r2SCAN+rVV10 gives CdLaCsPo$_3$ (Cmcm, #63) a Bader volume averaged over Cs sites of 40.2 Å3, a Bader volume averaged over La sites of 24.3 Å3, a Bader volume averaged over Cd sites of 24.8 Å3 and a Bader volume averaged over Po sites of 52.8 Å3.